First-principles data

PdCo₂HfSi₄ (Pm), -0.75% isotropic strain within the (010) plane | SevenNet-0 (machine-learned potential) | atomic volume 13.8 Å³ per atom
Nb₂CN (P4/mmm), shear strain of +4.5% between the [001] and [110] directions | r2SCAN | mean carrier speed at the Fermi energy 7.903 10⁵ m/s | strain energy 9.871 meV per atom | τ 6.534 GPa
cubic ZrBaO₃ (Pm3̄m) | SevenNet-0 (machine-learned potential) | lowest zone-center optical phonon frequency (negative if imaginary) 83.09 cm^-1
NbTaLi₂S₆ (R3) | SevenNet-0 (machine-learned potential) | lowest zone-center optical phonon frequency (negative if imaginary) 64.98 cm^-1
WO3 (Pm-3m) | PBEsol | computed band-gap energy 0.60 eV; vs experiment: WO3 (P21/c): band gap 2.7 eV
GaFe (Pm3̄m), at the lattice parameters of RuGa | PBEsol | electronic density of states near the Fermi level (within about 0.2 eV) 1.392 states/eV per atom | mean carrier speed at the Fermi energy 2.797 10⁵ m/s | near-EF spin polarization -57.76 % | maximum spin magnetic moment on a single atom 1.880 μ_B
ordered HfSe₁.₅S₀.₅, freestanding sheet, uniaxial ε = +0.8% along the shortest lattice translation | PBEsol | ionization energy 5.62 eV
ordered Hg₀.₅Cd₀.₅Se (P3m1), shear strain of +4.5% between the [11̄00] and [0001] directions | PET-OMAD-S+D3(BJ) (machine-learned potential) | lowest zone-center optical phonon frequency (negative if imaginary) 18.92 cm^-1